Task: estimate the r2SCAN meta-GGA result for K3CuSb2 (space group P21) (spin-unpolarized).
Answer: density ρ 3.34 g/cc and cohesive energy E_c 2.35 eV atom⁻¹

Q: What does r2SCAN meta-GGA give for Ti2Si (space group P63/mmc)?
A: The E_form is -0.66 eV atom⁻¹.

Q: What does r2SCAN+rVV10 give for Pb2InGaTe5 (space group Pna21)?
A: The net spin moment is 0.00 μ_B/atom.

Task: estimate the r2SCAN+rVV10 result for SnWSe5 (space group P3).
Answer: average volume per atom 24.1 A^3/atom

Task: estimate the r2SCAN meta-GGA result for Ni2CuSi2 (space group Cmcm).
Answer: average volume per atom 11.6 A^3/atom

Q: What does r2SCAN meta-GGA give for Ni4Sb3Te2 (space group P63/mmc) (element: Ni)?
A: The average Ni 2p3/2 screening shift is -0.12 eV.

Task: estimate the r2SCAN meta-GGA result for Be2AlPN4 (space group I-4).
Answer: G 169 GPa and E 405 GPa

Q: What does r2SCAN meta-GGA give for ErHfZnSi2 (space group Pmmn)?
A: The density ρ is 8.73 g/cc, the E_compound − E_competing phases is 84 meV/atom and the density of states at the Fermi level is 0.28 per eV per atom.

Q: What does derived from r2SCAN and from the RPA on formation and cohesion (on r2SCAN's orbitals) give for TiP-type HfAs (space group P63/mmc)?
A: The ΔE_f(RPA) − ΔE_f(DFT) is 0.10 eV atom⁻¹.

Q: What does r2SCAN+rVV10 give for a LiGa2SbSe2(116) slab (space group I-4m2)?
A: The ionization potential is 5.45 eV.

Q: What does r2SCAN+U give for Na2NiIn2O5 (space group R3m)?
A: The average volume per atom is 11.8 A^3/atom.

Q: What does r2SCAN meta-GGA give for ordered TiGe0.5Si1.5 (space group Pmmn)?
A: The net spin moment is 0.00 μ_B/atom.